First-principles data

crystal	case	method	remark	result
InP (F-43m) with Hf replacing 3.12% of the In atoms (6.1×10²⁰ cm⁻³)	periodic array of neutral dopants, at the undoped r2SCAN+rVV10 lattice, no spin-orbit coupling	r²SCAN	not checked against measurements; dopant states pin the Fermi level, so the carrier count is an estimate	shift of the valence band edge on doping (aligned at the host's cores) -0.102 eV; spectral weight kept by the valence band edge 92 %; share of the valence band edge on Hf 2.0 %; spin splitting of the valence band edge (minority minus majority) 0.008 eV; shift of the conduction band edge on doping (aligned at the host's cores) 0.046 eV; spectral weight kept by the conduction band edge 97 %
Si (Fd-3m) with Ti on 0.781% of the Si sites (3.9×10²⁰ cm⁻³)	periodic array of neutral dopants, at the undoped r2SCAN lattice, no spin-orbit coupling	HSE06 on r2SCAN geometries	not checked against measurements	number of free carriers per dopant in the host's bands 0.00; calculated band gap of the undoped host 1.143 eV; calculated gap between the doped cell's filled and empty bands (at the sampled k-points) 1.155 eV
amorphous InGaO_x (In/Ga = 3/1)	O vacancy (charge +1; the missing O was bonded to 2 In and 1 Ga; nearest metals Ga at 1.8 Å, In at 2.5 Å, In at 2.6 Å, Ga at 2.9 Å and In at 3.6 Å)	HSE	not checked against measurements; a learned potential made the glass; it may ionize in a larger cell	energy relative to the mean of the two neighbouring charge states (positive if this form is never stable) 0.31 eV
CH₃NCH₂ adsorbate on RhSi(011) in the MnP structure type (axis setting b < a < c), Si-terminated and precovered with 12.6 Si atoms per nm²	1.58 nm² cell	rev-vdW-DF2	this method missed its lab check on clean surfaces; the surface itself rearranges; the search may have missed a lower arrangement of the layer	adsorption energy (negative if bound) -2.18 eV; change in adsorption energy from the clean surface (positive if weaker) -0.70 eV